1. baddeleyite-type HfO<sub>2</sub>, B at an interstitial site, in the q = +3 charge state: r2SCAN meta-GGA (remark: such values missed their lab check, which had only other elements; the frozen core may make Hf's shifts 10 to 20% too large) initial-state Hf 4f BE shift vs. pristine bulk (one atom at 2.4 Å from the defect center, lower-valued of 2 distinct environments there) 0.74 eV, initial-state Hf 4f core-level binding energy shift relative to the pristine crystal for an atom 2.4 Å from the defect center (higher value of 2 inequivalent site types at that distance) 0.97 eV, initial-state Hf 4f core-level shift ΔE<sub>B</sub> with respect to the perfect crystal for the atom at 2.6 Å from the defect centre 0.63 eV, initial-state Hf 4f core-level shift ΔE<sub>B</sub> with respect to the perfect crystal for the atom at 3.4 Å from the defect centre 0.63 eV, Hf 4f core-electron binding energy shift ΔCEBE referenced to defect-free bulk (initial-state model, mean of 2 atoms at a distance of 3.5 Å from the defect centre) 0.81 eV